Computed values

r2SCAN+SOC run on tetragonal Mg2Pd in I41/amd, neutral point defect V_Mg (14-fold site), calculated in a cell of 48 atoms finished: DOS near EF (about ±0.4 eV) = 0.364 states/eV per atom
r2SCAN+SOC run on tetragonal Hf2GaAs3 in P-4m2, point defect Hg_Ga, 1 of 8 replaced finished: DOS near EF (about ±0.4 eV) = 0.332 states/eV per atom
DFT-PBEsol run on cubic Fe7Rh in Im-3m, point defect Co_Rh, 1 of 4 replaced finished: DOS near EF (about ±0.4 eV) = 0.874 states/eV per atom, spin polarisation in the vicinity of the Fermi level = 19.42 %, net spin magnetic moment per cell = 71.28 Bohr magnetons, largest local spin magnetic moment μ_spin = 2.503 Bohr magnetons
DFT-PBEsol run on orthorhombic In3Sn5 in Pmmm, neutral point defect V_In (next to 4 In and 8 Sn), calculated in a cell of 32 atoms finished: DOS near EF (about ±0.4 eV) = 0.519 states/eV per atom
DFT (r2SCAN) run on tetragonal PtPdNi2Si2 in P4mm finished: DOS near EF (about ±0.4 eV) = 0.189 states/eV per atom
DFT (r2SCAN) run on AlGeTe3, point defect Bi_Ge in a sheet, 1 of 4 replaced finished: DOS near EF (about ±0.4 eV) = 0.386 states/eV per atom
hybrid DFT (HSE06) run on cubic V6MoFe in Pm-3 finished: DOS near EF (about ±0.4 eV) = 0.792 states/eV per atom
v2-sregTM run on tetragonal Hf2PdH2 in I4/mmm, neutral point defect V_Hf, calculated in a cell of 25 atoms finished: DOS near EF (about ±0.4 eV) = 0.525 states/eV per atom
WC run on tetragonal ZrTa2Ir9 in P4/mmm, neutral point defect V_Ir (site 4 of 4), calculated in a cell of 24 atoms finished: DOS near EF (about ±0.4 eV) = 0.617 states/eV per atom
hybrid DFT (HSE06) run on tetragonal TiPd2 in I4/mmm, point defect Cd_Ti, x_Cd = 20% finished: DOS near EF (about ±0.4 eV) = 0.495 states/eV per atom
r2SCAN+rVV10 run on cubic Li3SrNb4O12 in Im-3, neutral point defect V_O, calculated in a cell of 40 atoms finished: DOS near EF (about ±0.4 eV) = 0.195 states/eV per atom
DFT (r2SCAN) run on hexagonal Ti2GaN in P63/mmc, point defect Bi_Ti, 1 of 16 replaced finished: DOS near EF (about ±0.4 eV) = 0.455 states/eV per atom